Simulation summary

| crystal | symmetry | case | expt. | theory | remark | surface energy σ [J/m^2] |
|---|---|---|---|---|---|---|
| Al₂Cu₃ | #12 | (0 0 1)-oriented surface, 4.2 Å thick film | - | MACE-MPA-0 (machine-learned potential) | - | 1.36 |
| PtSiZr | #216 | (1 1 0)-oriented surface, 4.3 Å thick film | - | PBE | - | 1.85 |
| Al4C2Si | R-3m | (11-20) surface, 3.6 Å film | - | r2SCAN | doubtful: it includes the strain energy of another functional's geometry | 1.22 |
| In2Ga2AlP5 | Imm2 | (010) surface, 7.9 Å film | - | PET-OMat-S (machine-learned potential) | - | 0.68 |
| MgTe₃Zn₂ | #156 | (11-20)-oriented surface, 8.7 Å thick film | - | SCAN | doubtful: it includes the strain energy of another functional's geometry | 0.32 |
| KTl2Bi | Fm-3m | (110) surface, 5.8 Å film | - | PET-MAD-S 1.6 (machine-learned potential) | - | 0.19 |
| vacancy-ordered double perovskite Cl₆Cs₂Sn | - | (1 1 1)-oriented surface, 6.0 Å thick film | - | PBEsol | - | 0.07 |
| rutile VO2 | P42/mnm | (100) surface, 6.9 Å film | - | LDA | doubtful: it includes the strain energy of another functional's geometry | 1.12 |
| B2 AlRu | - | (1 1 0)-oriented surface, 12.6 Å thick film | - | PBEsol | - | 2.58 |
| AgAlLi₂ | #216 | (1 1 0)-oriented surface, 11.0 Å thick film | - | PBEsol | - | 0.98 |
| BaS | #194 | (11-20)-oriented surface, 4.4 Å thick film | - | MACE-MPA-0 (machine-learned potential) | - | 0.42 |
| GeMgN₂ | #156 | (11-20)-oriented surface, 12.8 Å thick film | - | r2SCAN | - | 1.17 |
| CuLaOS | #129 | (1 0 0)-oriented surface, 6.0 Å thick film | - | MACE-MPA-0 (machine-learned potential) | - | 0.78 |
| tetragonal ClOY | - | (1 0 0)-oriented surface, 3.9 Å thick film | - | PBE | - | 0.29 |
| β-N₄Si₃ | - | (0001)-oriented surface, 5.8 Å thick film | N4Si3 (phase not stated): mean surface energy = 1.8 J/m² (clean powder) | PET-MAD-S 1.6 (machine-learned potential) | - | 2.89 |
| cubic PdSe₂ | - | (0 0 1)-oriented surface, 12.5 Å thick film | - | PBEsol | - | 0.36 |
| Al₄GeO₈ | #12 | (0 0 1)-oriented surface, 15.2 Å thick film | - | r2SCAN | doubtful: it includes the strain energy of another functional's geometry | 1.74 |
| monoclinic ZrO2 | P21/c | (010) surface, 5.2 Å film | ZrO2 (monoclinic, P21/c): mean surface energy = 1.9 J/m² (surface enthalpy, derived from experimental data) | rigid-ion Morse (force field) | - | 3.77 |
| RuCo2 | P-3m1 | (0001) surface, 18.3 Å film | - | LDA | not the ground state; doubtful: it includes the strain energy of another functional's geometry | 2.94 |
| PtSn₄ | #68 | (0 0 1)-oriented surface, 6.5 Å thick film | - | LDA | doubtful: it includes the strain energy of another functional's geometry | 0.83 |
| hcp Au | - | (0001)-oriented surface, 12.2 Å thick film | Au (Fm-3m): mean surface energy = 1.39 J/m² (polycrystal) | r2SCAN | doubtful: it includes the strain energy of another functional's geometry | 0.83 |
| black orthorhombic CsI₃Pb | - | (0 1 0)-oriented surface, 9.8 Å thick film | - | PET-OMAD-S (machine-learned potential) | - | 0.15 |
| HgO₆TeW | #113 | (1 0 0)-oriented surface, 5.3 Å thick film | - | PBE | - | 0.20 |
| C14 Laves phase CaLi2 | P63/mmc | (10-10) surface, 10.6 Å film | - | PBEsol | - | 0.55 |
| Cd₂HgSeTe₂ | #156 | (11-20)-oriented surface, 6.7 Å thick film | - | PET-OMAD-S (machine-learned potential) | - | 0.24 |
| antifluorite Li₂O | - | (1 1 1)-oriented surface, 7.9 Å thick film | - | rigid-ion Morse (force field) | - | 0.65 |
| BaHfZn₂ | #123 | (1 1 0)-oriented surface, 9.9 Å thick film | - | rev-vdW-DF2 | doubtful: it includes the strain energy of another functional's geometry | 0.80 |
| InN₄Sc₃ | #123 | (1 1 0)-oriented surface, 9.1 Å thick film | - | LDA | doubtful: it includes the strain energy of another functional's geometry | 1.43 |
| Mg₄S₂SeTe | #156 | (11-20)-oriented surface, 4.2 Å thick film | - | PBE | doubtful: it includes the strain energy of another functional's geometry | 0.39 |
| AlInSb₂ | #160 | (11-20)-oriented surface, 9.1 Å thick film | - | PBE+D3 | doubtful: it includes the strain energy of another functional's geometry | 0.55 |
| face-centered cubic Co | - | (1 1 0)-oriented surface, 8.7 Å thick film | Co (Fm-3m): mean surface energy = 2.282 J/m² (high temperature, near melting point) | PBE | - | 2.44 |
| CoFe | #65 | (0 1 0)-oriented surface, 4.0 Å thick film | - | RPBE | doubtful: it includes the strain energy of another functional's geometry | 2.21 |